compound	space group	case	theory	remark	result	experimental value
monoclinic AgBaCuGeSn	#5	on the lattice of BaAuAgSnGe	PBEsol	-	average distance from each atom to its closest neighbor 2.823 Å; ⟨dNN⟩ (Cu site, 4-fold coordination) 2.687 Å	-
Ta2TiN3	Amm2	-	HSE06	-	N(E) within ~0.2 eV of EF 0.365 states/eV per atom	-
RhCuGa2	I-4m2	-	HSE06	-	calculated energy gap 0.00 eV	-
BaIr2P2	I4/mmm	on the lattice of BaIr2As2	rev-vdW-DF2	-	N(E) within ~0.2 eV of EF 0.571 states/eV per atom	-
rhombohedral AsErOZn	#166	on the lattice of LaZnAsO	PBEsol	-	magnetic moment per atom 0.70 μ_B/atom	-
rhombohedral LiScTe2	#166	-	r2SCAN	-	E_f -1.39 eV atom⁻¹	-
rhombohedral Ba2Mn2O8Sr	#166	-1.5% biaxial strain in the (0001) plane	HSE06	-	maximum local spin moment 1.618 μ_B; energy difference ΔE with respect to the unstrained lattice 2.857 meV/atom; mean in-plane stress σ∥ (positive = tensile) -2.057 GPa	-
Ni2CuAl	P4/mmm	-	HSE06	-	compression modulus 175 GPa	-
wurtzite BeO	-	+3.6% shear strain between [11-20] and [0001]	r2SCAN	without LO-TO splitting	highest-frequency Γ mode without LO–TO splitting 892 1/cm	unstrained BeO (bromellite, P63mc): highest zone-centre phonon 1097 cm⁻¹ (Raman)
orthorhombic AlAsGaN	#17	+2% biaxial strain in the (010) plane	PBEsol	doubtful	bulk resistivity at room temperature 83.2 μΩ cm	-
TiAl2	Cmmm	-2% biaxial strain in the (100) plane	HSE06	without LO-TO splitting	highest-frequency Γ mode without LO–TO splitting 378 1/cm	-
tetragonal Al2As3Ga	#119	-1.2% biaxial strain in the (110) plane	r2SCAN	-	strain perpendicular to the (110) plane 1.094 %	-